Within PBEsol with spin–orbit coupling, LaPt5 (P6/mmm) is found to have an energy below which phonons contribute half of the electrical resistivity at 77 K of 9.3 meV.